Calculated properties

- MoMg3O6 in R3, rhombohedral, conduction-band electrons: r²SCAN+SOC Seebeck coefficient S at T = 600 K and doping concentration 1e+18 cm⁻³ -808 μV/K, Seebeck coefficient S at T = 600 K and doping concentration 1e+19 cm⁻³ -610 μV/K, Seebeck coefficient S at T = 600 K and doping concentration 1e+20 cm⁻³ -411 μV/K, Seebeck coefficient S at T = 600 K and doping concentration 1e+21 cm⁻³ -216 μV/K
- ordered MgTe0.5S0.5 in R3m, rhombohedral, conduction-band electrons: HSE06+SOC Seebeck coefficient S at T = 600 K and doping concentration 1e+18 cm⁻³ -407 μV/K, Seebeck coefficient S at T = 600 K and doping concentration 1e+20 cm⁻³ -73 μV/K
- Ba5Zn2(BO3)4F2 in C2/c, holes: HSE06+SOC (remark: The holes are so heavy that they may hop rather than move in bands, which the calculation assumes) Seebeck coefficient S at T = 600 K and doping concentration 1e+18 cm⁻³ 756 μV/K, Seebeck coefficient S at T = 600 K and doping concentration 1e+19 cm⁻³ 558 μV/K, Seebeck coefficient S at T = 600 K and doping concentration 1e+20 cm⁻³ 360 μV/K, Seebeck coefficient S at T = 600 K and doping concentration 1e+21 cm⁻³ 162 μV/K
- B20 AlPd, p-type conduction: r²SCAN+SOC (remark: The undoped crystal's own electrons and holes change the coefficient by 10 μV/K or more up to 10²¹ per cm³ at 300 K, up to 10²¹ at 600 K and up to 10²¹ at 900 K, and the second set's often at heavier doping and lower temperature too. Those values hang on the overlap, and on giving electrons and holes the same relaxation time. HSE06 gives these bands no gap) Seebeck coefficient S at T = 600 K and doping concentration 1e+18 cm⁻³ 25 μV/K, Seebeck coefficient S at T = 600 K and doping concentration 1e+19 cm⁻³ 25 μV/K, Seebeck coefficient S at T = 600 K and doping concentration 1e+20 cm⁻³ 25 μV/K, Seebeck coefficient S at T = 600 K and doping concentration 1e+21 cm⁻³ 26 μV/K
- MgZnSe2 in Pmc21, holes: r²SCAN+SOC Seebeck coefficient S at T = 600 K and doping concentration 1e+18 cm⁻³ 649 μV/K, Seebeck coefficient S at T = 600 K and doping concentration 1e+19 cm⁻³ 451 μV/K, Seebeck coefficient S at T = 600 K and doping concentration 1e+20 cm⁻³ 258 μV/K, Seebeck coefficient S at T = 600 K and doping concentration 1e+21 cm⁻³ 100 μV/K
- Y4N2Te2S in C2/m, electrons: r²SCAN+SOC (remark: The undoped crystal's own electrons and holes change the coefficient by 10 μV/K or more up to 10¹⁸ per cm³ at 900 K, and the second set's often at heavier doping and lower temperature too. Those values hang on the gap, and on giving electrons and holes the same relaxation time. r2SCAN usually makes a gap too narrow. HSE06 gives these bands a gap of 1.51 eV) Seebeck coefficient S at T = 600 K and doping concentration 1e+18 cm⁻³ -635 μV/K, Seebeck coefficient S at T = 600 K and doping concentration 1e+19 cm⁻³ -437 μV/K, Seebeck coefficient S at T = 600 K and doping concentration 1e+20 cm⁻³ -242 μV/K, Seebeck coefficient S at T = 600 K and doping concentration 1e+21 cm⁻³ -63 μV/K
- CaSeF6 in R-3, rhombohedral, conduction-band electrons: r²SCAN+SOC Seebeck coefficient S at T = 600 K and doping concentration 1e+18 cm⁻³ -797 μV/K, Seebeck coefficient S at T = 600 K and doping concentration 1e+19 cm⁻³ -599 μV/K, Seebeck coefficient S at T = 600 K and doping concentration 1e+20 cm⁻³ -401 μV/K, Seebeck coefficient S at T = 600 K and doping concentration 1e+21 cm⁻³ -205 μV/K
- ZrMg4N4 in P-1, triclinic, conduction-band electrons: r²SCAN+SOC Seebeck coefficient S at T = 600 K and doping concentration 1e+18 cm⁻³ -464 μV/K, Seebeck coefficient S at T = 600 K and doping concentration 1e+19 cm⁻³ -270 μV/K, Seebeck coefficient S at T = 600 K and doping concentration 1e+20 cm⁻³ -105 μV/K